| Formula | Space group | System | Method | Remark | Result |
|---|---|---|---|---|---|
| a-HfO₂ with an OH site density of 6.7 sites/nm² | - | reaction O-H* + MoO2Cl2 → O-MoO2Cl* + HCl, 1.19 nm² cell | rev-vdW-DF2//r²SCAN+rVV10 | r2SCAN+rVV10 missed its lab check on barriers; a lower path may exist; one patch of a glass that a learned potential made | E_TS − E_IS, with the adsorbed state as initial state (IS) 0.70 eV; transition-state energy relative to the separated reactants -0.80 eV |
| amorphous phase of In-Ga-Zn-O with 10:1:1 cation stoichiometry | - | In atom (bonded to 5 O; 2.09 Å from the defect) at an O vacancy (charge +2; the missing O was bonded to 4 In; nearest metals In at 2.1 Å, In at 2.3 Å, In at 2.7 Å, In at 2.9 Å and In at 3.2 Å) | HSE06 on r²SCAN geometries | such values missed their lab check, which had only other elements; a learned potential made the glass | ¹¹⁵In quadrupole coupling C_Q (eQV_zz/h) 312 MHz |
| one titanium atom incorporated in MnP-type RhSi at the rhodium lattice site 0.8 Å below the (011) surface terminated by silicon | - | axes b < a < c | rev-vdW-DF2 | - | vertical offset of Ti above the highest atoms of the clean substrate -0.54 angstrom; shift of Ti from its lattice site 0.27 angstrom; minimum Ti–Si interatomic distance 2.50 angstrom; minimum Ti–Rh interatomic distance 2.69 angstrom; net charge on titanium (Bader partitioning) 1.25 e; maximum host-atom displacement 0.27 angstrom |
| InGaZnO₄ with an amorphous structure | - | O atom (bonded to 2 In, 1 Ga and 1 Zn at 1.96 to 2.18 Å), defect-free, quenched sample 7 | DFT-r2SCAN | such values missed their lab check; a learned potential made the glass | C_Q(¹⁷O) -2.30 MHz; EFG asymmetry parameter η 0.79 |
| pseudomorphic Mg on Zr(0001) | - | - | rev-vdW-DF2 | the same calculation in r2SCAN+rVV10 missed its lab check on wetting | energy per atom to add ML 1, referenced to strain-free bulk metal (negative if wetting) -0.43 eV; film growth energy per atom for monolayer 2, referenced to the relaxed bulk metal -0.09 eV; film growth energy per atom for monolayer 3, referenced to the relaxed bulk metal -0.05 eV; change in surface energy on adding the first monolayer, relative to the bulk metal -0.78 J/m²; adsorption energy per atom of the first monolayer, free-atom reference (positive = exothermic) 1.80 eV; overlayer-to-subsurface energy difference per atom, E_sub − E_surf, for the first ML capped by one substrate layer 0.77 eV |
| hydroxylated β-Ga₂O₃(010) surface (initially 5.8 terminal OH nm⁻² and 5.8 bridging OH nm⁻²) at an adsorbed HCl coverage of 0.7 nm⁻² | - | 1.37 nm² cell | r²SCAN+rVV10 | - | mean net atomic charge (Bader) before modification, surface O that gains 1 added H neighbors -1.26 e; average Bader charge on surface O atoms with 1 added H, after surface modification -1.21 e |
| F/IrSi(011) (Si-terminated surface) | - | axes b < a < c, the most weakly bound atom of an adsorbed layer of 10.2 F atoms/nm² (8 per cell), with the others left on the surface, most stable site | rev-vdW-DF2 | metastable, as a structure with another adatom moved lies lower | maximum host displacement Δr_max due to all F atoms in the cell 0.91 angstrom; substrate distortion energy E_dist per cell from all fluorine atoms combined 4.38 eV |
| alpha-tin monoxide | - | substitutional strontium on the tin site | DD-RSH-CAM | - | shortest Sr–O separation, defect charge 0 2.42 angstrom; Sr off-site displacement, q = 0 0.14 angstrom |
| product complex for the gas-phase silylation reaction WOF₄ + SiH₄ → WO(SiH₃)F₃ + HF | - | singlet | r²SCAN-D4//ωB97X-D3(BJ) | not checked against measurements | enthalpy change from the free reactants at 298 K 111.8 kJ mol⁻¹ |
| 0.25 ML O(hcp)/Ru(0001)-(2×2) | - | surface Ru atom (bonded to 9 Ru, and to Cl of the adsorbate; 1.2 Å below the adsorbate-free surface's top heavy atom; one of 3 alike) beside reacted SiHCl3 (split into Cl2Si (on O and Ru), H (on Ru) and Cl (on Ru)), coverage 0.99 per nm² | r²SCAN on r²SCAN+rVV10 geometries | other products may be lower | initial-state Bader charge of Ru (no core hole) 0.12 e; final-state Bader charge of Ru, including the core-hole charge -0.18 e; spread of initial-state Ru 3d5/2 binding-energy shifts over like sites (maximum minus minimum) 0.16 eV |
| ordered Hf₀.₅Zr₀.₅O₂ | Pc | oxygen–zirconium divacancy, an ordered alloy, in its lowest form at each charge | DFT-HSE06 | not checked against measurements | biaxial strain coefficient of the formation energy ((001) plane, tensile strain positive) in charge state -4, Fermi energy at the valence-band maximum -109 meV/%; dE_f/dε (uniaxial stress ∥ [100], tensile ε > 0, q = -4, E_F = E_VBM) 55 meV/% |
| MoSi₂ (molybdenum disilicide) | I4/mmm | C11b structure, in tension along [111], other stresses relaxed | DFT-r2SCAN | past the first instability in r2SCAN | [11̄0] lateral strain at a longitudinal tensile strain of 12.5% -1.9 %; [11̄0] lateral strain at a longitudinal tensile strain of 15% -2.1 %; [11̄0] lateral strain at a longitudinal tensile strain of 16.3% -2.3 %; [11̄0] lateral strain at a longitudinal tensile strain of 16.9% -2.3 %; [11̄0] lateral strain at a longitudinal tensile strain of 17.5% -2.3 %; [11̄0] lateral strain at a longitudinal tensile strain of 18.1% -2.3 % |
| TiSi2 | Fddd | free-standing 1.24 nm thick (010) film, with a the shortest axis and c the longest, 18 atomic layers, both faces Si-terminated and cut 0.72 Å above the next Ti layer, 300 K, current along [100] | RPBE on rescaled r²SCAN geometries | not checked against measurements | ballistic conductance per unit width at E − E_F = -0.2 eV 10.2 G₀/nm; ballistic conductance per unit width at E − E_F = -0.1 eV 9.60 G₀/nm; ballistic conductance per unit width at E − E_F = +0.1 eV 8.35 G₀/nm; ballistic conductance per unit width at E − E_F = +0.2 eV 6.66 G₀/nm |
| low quartz (silica) | - | native oxygen interstitial, in its lowest form at each charge | DFT-HSE06 | the supercell may bias an open shell's anisotropy; not checked against measurements | CTL (0/-1) referenced to the valence band edge, cell volume changed hydrostatically by -1.5% 4.163 eV; CTL (0/-1) referenced to the valence band edge, cell volume changed hydrostatically by +1.5% 4.208 eV; Fermi level above E_V at which the stable charge state changes between 0 and -1, with -2% biaxial strain in the (001) plane 4.169 eV; ε(0/-1) − E_VBM for the lowest-energy orientation under [100] uniaxial stress at -1% strain 4.164 eV; ε(0/-1) − E_VBM for the lowest-energy orientation under [100] uniaxial stress at +1% strain 4.157 eV |
| YOsB2 | Pnma | r2SCAN structure, axes b < a < c | DFT-PBEsol | - | G/A (ballistic) across (001) 0.223 ×10¹⁵ S/m²; G/A (ballistic) across (100) 0.281 ×10¹⁵ S/m²; G/A (ballistic) across (010) 0.241 ×10¹⁵ S/m²; G/A (ballistic) across (110) 0.258 ×10¹⁵ S/m²; G/A (ballistic) across (101) 0.244 ×10¹⁵ S/m²; G/A (ballistic) across (011) 0.236 ×10¹⁵ S/m² |
| wurtzite GaN | P63mc | B on Ga's site next to interstitial N, charge +2, spin 1/2, about Cs symmetry, nucleus: Ga with 4 N at 1.91 to 1.94 Å, 4.05 Å from the atom with the most spin | DD-PBE0 on HSE06 geometries | - | ⁶⁹Ga quadrupole coupling constant 13.5 MHz; integrated spin magnetization in the atom's Voronoi volume 0.003 electrons |